DFT results

InGeNbO6 in P42nm; r2SCAN shifted to the HSE06 gap; index of refraction at 589 nm for light polarized perpendicular to the c-axis: 2.15; RI at 589 nm (along c): 2.22
TlPdF4 in C2/c; r2SCAN shifted to the HSE06 gap; refractive index n for 589 nm light polarised nearly normal to the b–c plane: 2.28; principal refractive index at 589 nm (axis inclined 4° to c): 2.83; nb(589 nm): 2.94
KSnO2 in P-1, no. 2; r2SCAN shifted to the HSE06 gap; index of refraction at 589 nm along a principal axis tilted 32° from b: 1.93; principal refractive index at 589 nm (axis inclined 38° to c): 1.98; n(589 nm) for E ⊥ bc: 2.02
Cs3Bi2Br6Cl3 in P-3m1, no. 164; r2SCAN shifted to the HSE06 gap+SOC; index of refraction at 589 nm for light polarized perpendicular to the c-axis: 2.25; RI at 589 nm (along c): 2.21
C16H17N5O2 in Cc, no. 9; r2SCAN+rVV10 shifted to the HSE06 gap; principal refractive index at 589 nm (axis inclined 37° to c): 1.77; nb(589 nm): 1.79; RI at 589 nm (vibration direction 43° from a): 2.06
AgMgCl4 in P21/c; r2SCAN+rVV10 shifted to the HSE06 gap; principal refractive index at 589 nm (axis inclined 22° to c): 1.51; nb(589 nm): 1.54; RI at 589 nm (vibration direction 52° from a): 2.03
Mg2InNbN4 in Pmn21, no. 31; r2SCAN shifted to the HSE06 gap; index of refraction for a-polarized light (589 nm): 2.43; nb(589 nm): 2.34; RI at 589 nm (along c): 2.44
SrAg2Te2 in P-3m1, no. 164; r2SCAN+rVV10 shifted to the HSE06 gap; index of refraction at 589 nm for light polarized perpendicular to the c-axis: 3.12; RI at 589 nm (along c): 3.19